{"compound": "amorphous InGaZnO4", "system": "Zn atom (neighbours O at 1.96, 1.97, 1.97 and 2.38 Å; nearest metal In at 3.04 Å; 2.77 Å from the defect) at an O vacancy (charge +2; the missing O was bonded to 1 Ga and 2 Zn; nearest metals Zn at 2.2 Å, Ga at 2.5 Å, Zn at 2.8 Å, Ga at 3.1 Å and Ga at 3.5 Å)", "method": "r²SCAN", "remark": "not checked against measurements; a learned potential made the glass; without the cell's charged background, about 0.2 eV higher per unit of positive charge; with the core hole its sign may differ", "initial-state zinc 1s core-electron binding energy minus its mean value in the film without defects [eV]": 0.51, "initial-state Zn 1s core-level shift (CLS) from the same atom's binding energy in the pristine structure [eV]": 0.80}